Simulation summary

| compound | space group | method | calculated band gap E$_{g}$ [eV] |
|---|---|---|---|
| Ta$_{2}$Co$_{2}$GaSb | #26 | r2SCAN+rVV10 | 0.00 |
| Ca$_{4}$SnAs$_{4}$ | #114 | r2SCANh | 1.48 |
| Ca$_{6}$SnO$_{8}$ | #225 | HSE06 hybrid DFT | 4.92 |
| K$_{2}$InGaTe$_{4}$ | #121 | HSE06 hybrid DFT | 1.54 |